Simulation summary

Task: estimate the DFT (r2SCAN) result for orthorhombic NiCu3Au2 (Cmmm, orthorhombic).
Answer: interband ε_2 at 3 eV 8.4 and interband ε_2 at 5 eV 5.5